Computed values

compound	space group	case	method	magnetic moment [Bohr magnetons per atom]
Fe5Al6(001) surface	Immm, no. 71	11.8 Å thin film	DFT-PBEsol	0.51